First-principles data

hexagonal boron nitride, H–N defect pair (H_i–N_B), at the measured lattice, charge 0, spin 1/2, about Cs symmetry, nucleus: B with 3 N at 1.43 to 1.44 Å, 2.44 Å from the atom with the most spin, mean of 2 alike; HSE06 (remark: in a test radical the isotropic part was over 25% off the all-electron value); smallest-magnitude principal value of the ¹¹B hyperfine tensor 9.08 MHz; ¹¹B principal hyperfine component A_2 (intermediate in magnitude) 10.2 MHz; ¹¹B principal hyperfine component A_zz (largest in magnitude) 17.8 MHz; core-polarization contribution to the ¹¹B isotropic hyperfine coupling constant -1.54 MHz